Calculated properties

rev-vdW-DF2 gives an ordered monolayer of the amine C4H11N (R-NH2 → RNH2*, R = butyl) on bare Cu(100) (5.26 molecules per nm², 2 per cell) (remark: this kind of calculation missed its lab check) a d_SAM (top uncoated-surface atom to top adsorbate atom, excl. H) of 6.7 angstrom.
HSE06 predicts that beta-La (r2SCAN structure) (remark: the structure isn't fully relaxed; the lattice has imaginary phonons at 295 K in one or more functionals) has a product of bulk resistivity and electron mean free path, ρ₀λ, for constant mean free path of 8.61 ×10⁻¹⁶ Ω m².
RPBE//rev-vdW-DF2 gives the reaction Ru(C6H6)(chd)(g) + 12 NH3(g) → Ru(s) + 12 HCN(g) + 19 H2(g) (chd: 1,3-cyclohexadiene) (remark: this method missed its lab check, putting depositions too far uphill) a reaction energy (electronic) of 23.08 eV, a ΔrG at 200 °C, pi = 1 bar for every gas of 6.98 eV, a ΔrG at 300 °C, pi = 1 bar for every gas of 4.55 eV and a ΔrG at 400 °C, pi = 1 bar for every gas of 2.06 eV.
ωB97X-D3(BJ) predicts that the gas-phase reaction HCl + Si(NH2)4 → NH3 + SiCl(NH2)3 (second reactant: a molecular model of an amino group; surface modeled: silicon nitride) has a S(TS) − ΣS(isolated starting reactants) at 298 K and 1 bar for step 1 of 2 on the singlet path of -136.2 J/(mol K) and a zero-point correction to the barrier measured from the separated reactants for step 1 of 2 on the singlet pathway of 4.5 kJ mol⁻¹.
PBEsol predicts that wurtzite GaN with 16.7% La on the cation sublattice ((0001) film at +3% biaxial strain, one quasi-random Ga40La8N48 cell, uniform polarization reversal through the layered hexagonal structure) (remark: not checked against measurements) has a ferroelectric switching barrier of 335.8 meV per formula unit, an E_reversed − E_initial (dopants fixed in place) of 4.4 meV per formula unit and a c-axis spontaneous polarization, half the polarization change on switching of 107.9 μC/cm².
r2SCAN+rVV10 predicts that a surface Ir atom (bonded to 9 Ir, and to N of the adsorbate; 0.1 Å above the adsorbate-free surface's top heavy atom; one of 3 alike) beside reacted Sn(NMe2)4 (split into C6H18N3Sn (on Ir) and C2H6N (on Ir)) on bare Ir(111) (coverage 0.98 per nm²) (remark: other products may be lower) has a lower end of the Ir–Ir bond-length range of 2.65 angstrom, a longest Ir–Ir bond length of 2.88 angstrom and a bond length between surface Ir and adsorbate N of 2.19 angstrom.
r2SCAN+rVV10//rev-vdW-DF2 gives H atom transfer from adsorbed MoO(OH)Cl2 to the Si-terminated Mo3Si(110) surface, leaving MoO2Cl2* (remark: the same calculation in rev-vdW-DF2 missed its lab check) a forward activation barrier from the adsorbed reactant of 1.34 eV.
LAK + Boltzmann transport with a constant relaxation time predicts that Ni2Ta9S6 (No. 189) (r2SCAN structure) (remark: the same calculation in r2SCAN missed its lab check on Hall coefficients for a constant mean free path; so anisotropic that a polycrystal's value can lie far from the mean) has an ordinary RH at 295 K (H ∥ a, low-field limit, negative if electron-like) of -5.17 ×10⁻¹⁰ m³/C, an ordinary weak-field Hall coefficient at 295 K with the field along the c axis (negative for electron-like carriers) of -29.2 ×10⁻¹⁰ m³/C and a low-field ordinary Hall constant at 295 K, averaged over field directions (positive if hole-like) of -13.2 ×10⁻¹⁰ m³/C.
r2SCAN + Boltzmann transport with a constant mean free path predicts that Zr2Al (I4/mcm) (r2SCAN structure) (remark: not checked against measurements) has a transverse Lorentz-force magnetoresistance Δρ/ρ (mean over three axes, B × MFP = 100 T nm) of 3.0 %, a transverse Lorentz-force magnetoresistance Δρ/ρ (mean over three axes, B × MFP = 1000 T nm) of 61 %, a longitudinal orbital magnetoresistance Δρ/ρ at Bℓ = 100 T nm, averaged over three axes of 1.5 % and a longitudinal orbital magnetoresistance Δρ/ρ at Bℓ = 1000 T nm, averaged over three axes of 21 %.
LAK on r2SCAN geometries gives a Ga atom (neighbours O at 1.91, 1.91, 1.94, 1.98 and 2.00 Å; nearest metal Ga at 2.91 Å; 4.72 Å from the defect) at an O vacancy (charge +1; the missing O was bonded to 3 Ga; nearest metals Ga at 1.8 Å, Ga at 2.0 Å, Ga at 2.2 Å, Ga at 3.1 Å and Zn at 3.1 Å) in amorphous 1:4:1 indium-gallium-zinc oxide (remark: not checked against measurements; a learned potential made the glass; it may ionize in a larger cell; the isotropic part lacks core polarization; this form is never the stable one in HSE06) an isotropic component of the ⁶⁹Ga hyperfine coupling tensor of 164 MHz, a principal hyperfine parameter Aii(⁶⁹Ga), smallest by absolute value of 160 MHz, a principal ⁶⁹Ga hyperfine coupling constant of intermediate magnitude of 161 MHz and a ⁶⁹Ga hyperfine principal value (largest in magnitude) of 172 MHz.
scalar-relativistic r2SCAN predicts that the carbon–argon neutral-atom pair in isolation (lowest electronic state found, head-on collision, by centre-of-mass energy) (remark: not checked against measurements) has a distance of closest approach r0 at E = 1000 eV of 0.3133 angstrom and a distance of closest approach r0 at E = 3000 eV of 0.1838 angstrom.
ωB97M-V without VV10//ωB97X-D3(BJ) gives gaseous Se2 (name: diselenium) a magnitude of the dipole moment of 0.00 D.
CCSD(T)//ωB97X-D3(BJ) predicts that gaseous TiCl(OEt) (name: chloro(ethoxo)titanium) (remark: not checked against measurements) has an IP_vert of 7.35 eV, an adiabatic ionisation energy of 7.08 eV, a VEA of 0.90 eV, an adiabatic EA of 0.93 eV and a vertical detachment energy (VDE) of the anion of 0.97 eV.
r2SCAN+rVV10 predicts that one CO2 molecule in PSG with a cation fraction P/(P + Si) of 1/9 (model Si32P4O74) (remark: not checked against measurements; the glass is a bond-switching model; in some cells what the saddle joins is unconfirmed, or the barrier is only a lower bound for its path) has a median of ETS − E_gas for permeation over 5 cells (TS: highest point of the easiest path through the glass, gas: free-gas reference state) of 0.64 eV, a ZPVE-corrected permeation energy barrier (top of the easiest percolation path through the glass, free gas taken as zero, median over 5 cells) of 0.69 eV, a median percolation barrier for diffusion through 5 glass cells, each measured from its deepest site of 1.19 eV and an E_top − E_site for diffusion, ZPE included (highest point of the easiest path through the glass above the lowest-energy site, 5-cell median) of 1.20 eV.
r²SCAN predicts that an In atom (bonded to 5 O; 3.54 Å from the defect) at an O vacancy (charge +2; the missing O was bonded to 3 In and 1 Ga; nearest metals In at 2.0 Å, In at 2.2 Å, Ga at 2.8 Å, In at 2.8 Å and In at 3.5 Å) in non-crystalline InGaZnO4 formed by cooling at 270 kelvin per picosecond (remark: not checked against measurements; a learned potential made the glass; the structure isn't a minimum in HSE06; includes a lasting rearrangement of the glass; without the cell's charged background, about 0.2 eV higher per unit of positive charge; with the core hole its sign may differ) has an In 1s binding energy shift in the initial-state approximation, relative to the In mean in the pristine film of -0.28 eV and an In 1s BE shift (initial state only, same atom, defective minus pristine) of -0.08 eV.
r2SCAN+rVV10 predicts that VCp2 adsorbed on α-cristobalite SiO2(101) with 4.9 single silanols per nm² (coverage 0.61 per nm², intact) has a sum of the net atomic Bader charges over the adsorbate of 0.05 e, a VL shift upon adsorption of -0.42 eV and a size of the Hirshfeld-partitioned spin moment on the adsorbed species of 3.00 Bohr magnetons.
HSE06 predicts that an O-vacancy defect with NH added, near the a-HfO2/a-In2O3 heterointerface (1.0 Å into the amorphous HfO2 from interface 1) (remark: one site in one model; a metastable level; the passivant doesn't stay bonded at the defect; this method missed its lab check) has a Fermi level above the amorphous In2O3 VBM at which charge states +2 and +1 have equal formation energy of 1.45 eV.
binary-encounter-Bethe (BEB) theory on Hartree-Fock orbitals with an ωB97M-V threshold gives gaseous GaEtCl (name: chloro(ethyl)gallium) (remark: not checked against measurements) an ionization rate constant Kiz for Maxwellian electrons at Te = 2 eV of 4.4e-16 m³/s, an ionization rate constant Kiz for Maxwellian electrons at Te = 3 eV of 3e-15 m³/s, an ionization rate constant Kiz for Maxwellian electrons at Te = 5 eV of 1.8e-14 m³/s and an ionization rate constant Kiz for Maxwellian electrons at Te = 10 eV of 8.6e-14 m³/s.
scalar-relativistic LDA gives an isolated pair of neutral V and Lu atoms (lowest electronic state found, relative to the separate atoms) (remark: not checked against measurements) a V(r = 0.7 Å) of 613.5 eV, a V(r = 0.8 Å) of 348.8 eV, a V(r = 0.9 Å) of 201.2 eV, a V(r = 1 Å) of 119.0 eV, a V(r = 1.1 Å) of 71.87 eV and a V(r = 1.2 Å) of 43.53 eV.
harmonic transition-state theory on RPBE//rev-vdW-DF2 predicts that the reaction Rh(MeCp)* → Rh(cyclo[C(CH2)CHCHCHCH])* + H* on Rh(211) has a log10 of the rate constant of the forward reaction in s⁻¹ at 200 °C of 7.2, a log10 of the rate constant of the forward reaction in s⁻¹ at 300 °C of 8.2, a log10 of the rate constant of the forward reaction in s⁻¹ at 400 °C of 9.0 and a log₁₀(k_−1/s⁻¹), reverse step, per site with θ = 1 for each reacting adsorbate, T = 300 °C of 6.7.
r2SCAN+rVV10 predicts that the reaction BH3(g) → BH2* + H* (dissociative adsorption; BH2 goes to the As atom and H to the Si atom) at the two atoms of one dimer (bare Si and bare As) on bare silicon (001) wafer surface, 2×1 reconstructed (2.36 nm² cell) (remark: the adsorbed state is at another site) has a ZPE correction to the adsorption energy of the unreacted adsorbed state of 0.09 eV.
r2SCAN on r2SCAN+rVV10 geometries gives an N atom (in C4H12N2Sn; bonded to 2 C and Sn) of reacted Sn(NMe2)4 (split into C4H12N2Sn (on W) and 2 × C2H6N (on W)) on uncovered (110) face of tungsten (coverage 0.88 per nm²) (remark: other products may be lower) a ground-state q_Bader(N) of -1.25 e.
r2SCAN+rVV10 predicts that AlEt3 adsorbed on hydroxylated monoclinic ZrO2(-111), with 4.5 bridging OH per nm² (coverage 0.75 per nm², intact) (remark: a bond of the surface opens) has a shortest bond from adsorbate C to surface Zr of 2.88 angstrom, a shortest bond from adsorbate Al to surface O of 1.87 angstrom, a largest Al-C bond length change, adsorbed minus free molecule of 0.064 angstrom and a largest C-H bond length change, adsorbed minus free molecule of 0.010 angstrom.
rev-vdW-DF2//r2SCAN+rVV10 predicts that (1-ethyl-1,4-cyclohexadiene)(ethylbenzene)ruthenium adsorbed on a full inhibitor layer of acetylacetone (enol) (bound by Hacac → C5H7O2* + ½ H2; 3.4 per nm²), less one molecule per cell, on TiN (100), bare (1.78 nm² cell) (remark: not checked against measurements; its electronic state is in doubt) has an E_ads of the molecule (negative = bound) of -0.60 eV.